Simulation summary

[r²SCAN] SmPtSb in F-43m, elements: metals (remark: another defect is cheaper): energy of the cheapest swap of two unlike atoms = 5.75 eV